Computed values

When Hf$_{2}$Ga$_{3}$ (No. 43) is calculated with r2SCAN, the ε$_{2}$^inter(3 eV) is 16 and the ε$_{2}$^inter(5 eV) is 12.
We ran r2SCAN on Cu12ZnAl3 (P4/mmm) and found that its ε$_{2}$^inter(0.5 eV) is 53, its ε$_{2}$^inter(0.75 eV) is 15, its ε$_{2}$^inter(1 eV) is 6.3, its ε$_{2}$^inter(1.25 eV) is 3.6, its ε$_{2}$^inter(1.5 eV) is 2.3 and its ε$_{2}$^inter(2 eV) is 1.7.